Simulation summary

amorphous multicomponent oxide with In, Ga and Zn cations in a mole ratio of 10:1:1, O atom (bonded to 3 In and 1 Zn at 2.08 to 2.34 Å), melt-quench model no. 3, without defects | DFT-r2SCAN (remark: such values missed their lab check; a learned potential made the glass) | ¹⁷O C_Q 2.85 MHz | asymmetry parameter of the nuclear quadrupole interaction 0.61
amorphous multicomponent oxide with In, Ga and Zn cations in a mole ratio of 1:3:2, O atom (bonded to 1 In and 2 Ga at 1.82 to 2.17 Å), melt-quench model no. 5, without defects | DFT-r2SCAN (remark: such values missed their lab check; a learned potential made the glass) | ¹⁷O C_Q 4.40 MHz | asymmetry parameter of the nuclear quadrupole interaction 0.77
am-InGaZnO4, O atom (bonded to 2 In and 1 Ga; 3.07 Å from the defect) at an O vacancy (charge +2; the missing O was bonded to 2 In, 1 Ga and 1 Zn; nearest metals Zn at 2.5 Å, In at 2.5 Å, Ga at 2.7 Å, In at 2.8 Å and Zn at 3.1 Å) | DFT-r2SCAN (remark: such values missed their lab check; a learned potential made the glass) | ¹⁷O C_Q 6.15 MHz | asymmetry parameter of the nuclear quadrupole interaction 0.34
amorphous multicomponent oxide with In, Ga and Zn cations in a mole ratio of 2:1:1, O atom (bonded to 3 In; 2.75 Å from the defect) at an O vacancy holding one H (charge +1; as H on metal; the missing O was bonded to 2 In and 2 Zn; nearest metals Zn at 1.8 Å, Zn at 2.0 Å, In at 2.3 Å, In at 2.6 Å and Ga at 3.4 Å) | DFT-r2SCAN (remark: such values missed their lab check; a learned potential made the glass; the sign means little, as η is near 1) | ¹⁷O C_Q 3.70 MHz | asymmetry parameter of the nuclear quadrupole interaction 0.92
am-Ga2O3, O atom (bonded to 3 Ga; 3.29 Å from the defect) at interstitial H (charge -1; as a hydroxyl; nearest metals Ga at 2.6 Å, Ga at 2.6 Å, Ga at 2.8 Å, Ga at 2.9 Å and Ga at 3.1 Å) | DFT-r2SCAN (remark: such values missed their lab check; a learned potential made the glass; metals trap two of the electrons, and in HSE06 such forms are almost never as stable as charge +1; includes a lasting rearrangement of the glass) | ¹⁷O C_Q 6.54 MHz | asymmetry parameter of the nuclear quadrupole interaction 0.33
amorphous multicomponent oxide with In, Ga and Zn cations in a mole ratio of 4:1:1, O atom (bonded to 3 In; 2.81 Å from the defect) at an O vacancy (charge 0; the missing O was bonded to 3 In; nearest metals In at 1.5 Å, In at 1.9 Å, In at 2.9 Å, In at 3.5 Å and In at 3.7 Å) | DFT-r2SCAN (remark: such values missed their lab check; a learned potential made the glass; the structure isn't a minimum in HSE06) | ¹⁷O C_Q 5.76 MHz | asymmetry parameter of the nuclear quadrupole interaction 0.14
amorphous multicomponent oxide with In, Ga and Zn cations in a mole ratio of 4:2:3, O atom (bonded to 2 In, 1 Ga and 1 Zn; to 2 In and 1 Ga without the defect; 2.76 Å from the defect) at an O vacancy holding one H (charge +1; as H on metal; the missing O was bonded to 1 In, 1 Ga and 2 Zn; nearest metals Zn at 1.8 Å, Zn at 2.1 Å, In at 2.5 Å, Ga at 2.9 Å and Zn at 3.4 Å) | DFT-r2SCAN (remark: such values missed their lab check; a learned potential made the glass) | ¹⁷O C_Q -3.24 MHz | asymmetry parameter of the nuclear quadrupole interaction 0.11
amorphous Ga-Zn-O with Ga:Zn = 2:1, O atom (bonded to 4 Ga; 3.46 Å from the defect) at an O vacancy holding two H (charge +2; as one H on metal and a hydroxyl; the missing O was bonded to 3 Ga; nearest metals Ga at 1.6 Å, Ga at 2.0 Å, Ga at 2.3 Å, Zn at 3.1 Å and Ga at 3.2 Å) | HSE06 on r2SCAN geometries (remark: such values missed their lab check; a learned potential made the glass) | ¹⁷O C_Q 2.79 MHz
amorphous Ga-Zn-O with Ga:Zn = 5:1, O atom (bonded to 3 Ga at 1.85 to 1.90 Å), melt-quench model no. 2, without defects | LAK on r2SCAN geometries (remark: such values missed their lab check; a learned potential made the glass) | ¹⁷O C_Q 3.68 MHz
amorphous In-Zn oxide (In:Zn = 1:1), O atom (bonded to 4 In at 2.08 to 2.33 Å), defect-free, quenched sample 4 | LAK on r2SCAN geometries (remark: such values missed their lab check; a learned potential made the glass) | ¹⁷O C_Q -2.03 MHz
amorphous Ga-Zn-O with Ga:Zn = 1:2, O atom (bonded to 1 Ga and 3 Zn; 2.76 Å from the defect) at an O vacancy holding one H (charge -1; as H on metal; the missing O was bonded to 1 Ga and 3 Zn; nearest metals Zn at 1.5 Å, Zn at 1.6 Å, Zn at 1.8 Å, Zn at 2.0 Å and Zn at 3.3 Å) | DFT-r2SCAN (remark: such values missed their lab check; a learned potential made the glass; metals trap two of the electrons, and in HSE06 such forms are almost never as stable as charge +1) | ¹⁷O C_Q -1.91 MHz | asymmetry parameter of the nuclear quadrupole interaction 0.89
amorphous multicomponent oxide with In, Ga and Zn cations in a mole ratio of 1:1:4, O atom (bonded to 2 In and 2 Zn; to 2 In and 1 Zn without the defect; 3.97 Å from the defect) at an O vacancy holding two H (charge +2; as one H on metal and a hydroxyl; the missing O was bonded to 2 Ga and 1 Zn; nearest metals Ga at 1.8 Å, Zn at 1.9 Å, Ga at 2.0 Å, Ga at 3.2 Å and Ga at 3.4 Å) | DFT-r2SCAN (remark: such values missed their lab check; a learned potential made the glass) | ¹⁷O C_Q -2.13 MHz | asymmetry parameter of the nuclear quadrupole interaction 0.70
amorphous In-Zn-O with In:Zn = 2:1, O atom (bonded to 3 In at 2.10 to 2.16 Å), melt-quench model no. 1, without defects | DFT-r2SCAN (remark: such values missed their lab check; a learned potential made the glass) | ¹⁷O C_Q 3.38 MHz | asymmetry parameter of the nuclear quadrupole interaction 0.65
amorphous multicomponent oxide with In, Ga and Zn cations in a mole ratio of 2:1:2, O atom (bonded to 3 In; 3.59 Å from the defect) at an O vacancy holding one H (charge +1; as H on metal; the missing O was bonded to 1 In, 1 Ga and 1 Zn; nearest metals Ga at 1.6 Å, Zn at 2.0 Å, In at 2.4 Å, Zn at 3.5 Å and Zn at 3.7 Å) | DFT-r2SCAN (remark: such values missed their lab check; a learned potential made the glass) | ¹⁷O C_Q 3.22 MHz | asymmetry parameter of the nuclear quadrupole interaction 0.35
amorphous multicomponent oxide with In, Ga and Zn cations in a mole ratio of 1:1:2, O atom (bonded to 1 In and 3 Zn; 2.97 Å from the defect) at an O vacancy (charge 0; the missing O was bonded to 2 In and 2 Zn; nearest metals Zn at 1.7 Å, In at 1.8 Å, In at 2.5 Å, Zn at 2.6 Å and Zn at 3.5 Å) | HSE06 on r2SCAN geometries (remark: such values missed their lab check; a learned potential made the glass) | ¹⁷O C_Q -3.52 MHz
amorphous In-Zn-O with In:Zn = 1:3, O atom (bonded to 1 In and 2 Zn; 3.86 Å from the defect) at interstitial H (charge -1; as a hydroxyl; nearest metals Zn at 2.2 Å, Zn at 2.4 Å, Zn at 2.4 Å, In at 2.6 Å and Zn at 2.7 Å) | HSE06 on r2SCAN geometries (remark: such values missed their lab check; a learned potential made the glass; it may ionize in a larger cell; metals trap two of the electrons, and in HSE06 such forms are almost never as stable as charge +1; includes a lasting rearrangement of the glass) | ¹⁷O C_Q 2.98 MHz
amorphous multicomponent oxide with In, Ga and Zn cations in a mole ratio of 2:3:1, O atom (bonded to 1 In and 3 Zn at 1.97 to 2.34 Å), melt-quench model no. 2, without defects | HSE06 on r2SCAN geometries (remark: such values missed their lab check; a learned potential made the glass) | ¹⁷O C_Q -3.17 MHz
amorphous Ga-Zn-O with Ga:Zn = 1:1, O atom (bonded to 3 Ga; 3.67 Å from the defect) at an O vacancy holding two H (charge 0; as two H on metals; the missing O was bonded to 2 Ga and 1 Zn; nearest metals Ga at 1.8 Å, Zn at 1.9 Å, Ga at 2.2 Å, Zn at 3.2 Å and Ga at 3.2 Å) | HSE06 on r2SCAN geometries (remark: such values missed their lab check; a learned potential made the glass) | ¹⁷O C_Q 6.34 MHz
am-In2O3, O atom (bonded to 4 In; to 3 In without the defect; 2.72 Å from the defect) at an O vacancy holding one H (charge -1; as H on metal; the missing O was bonded to 3 In; nearest metals In at 1.4 Å, In at 1.9 Å, In at 2.3 Å, In at 3.1 Å and In at 3.8 Å) | HSE06 on r2SCAN geometries (remark: such values missed their lab check; a learned potential made the glass; metals trap two of the electrons, and in HSE06 such forms are almost never as stable as charge +1) | ¹⁷O C_Q 3.92 MHz
amorphous multicomponent oxide with In, Ga and Zn cations in a mole ratio of 1:2:1, O atom (bonded to 1 In and 2 Ga; to 1 In, 2 Ga and 1 Zn without the defect; 3.45 Å from the defect) at interstitial H (charge +1; as a hydroxyl; nearest metals Zn at 2.3 Å, Ga at 2.5 Å, In at 2.7 Å, Zn at 2.8 Å and Ga at 3.0 Å) | DFT-r2SCAN (remark: such values missed their lab check; a learned potential made the glass; includes a lasting rearrangement of the glass) | ¹⁷O C_Q 6.45 MHz | asymmetry parameter of the nuclear quadrupole interaction 0.34
amorphous In-Ga-O with In:Ga = 2:1, O atom (bonded to 3 In; 2.68 Å from the defect) at an O vacancy holding one H (charge +1; as H on metal; the missing O was bonded to 3 In and 1 Ga; nearest metals In at 2.1 Å, Ga at 2.1 Å, In at 2.4 Å, In at 2.6 Å and In at 3.3 Å) | HSE06 on r2SCAN geometries (remark: such values missed their lab check; a learned potential made the glass) | ¹⁷O C_Q 4.88 MHz
amorphous In-Zn oxide (In:Zn = 1:2), O atom (bonded to 3 In and 1 Zn; 2.63 Å from the defect) at interstitial H (charge +1; as a hydroxyl; nearest metals Zn at 2.5 Å, In at 2.5 Å, In at 2.7 Å, In at 2.7 Å and In at 2.8 Å) | HSE06 on r2SCAN geometries (remark: such values missed their lab check; a learned potential made the glass; the sign means little, as η is near 1) | ¹⁷O C_Q -2.36 MHz